Computed values

| Formula | Space group | Theory | Result |
|---|---|---|---|
| BaMgF4 | Cmcm | r2SCAN | mean electronic permittivity 2.26 |
| BaBiO2(NO3) | No. 8 | r2SCAN | energy above hull 0.0 meV/atom; cohesive energy 4.40 eV/atom; density 5.50 g/cm³; formation energy with spin-orbit coupling -1.439 eV/atom |